Computed values

compound; case; theory; distance from the Pt atom to its nearest neighbour, Sb (charge +1) [Å]; displacement of the Pt atom from the lattice site (charge +1) [Å]; distance from the Pt atom to its nearest neighbour, Sb (charge 0) [Å]; displacement of the Pt atom from the lattice site (charge 0) [Å]
InSb-I; Pt_In; HSE06; 2.58; 0.14; 2.59; 0.08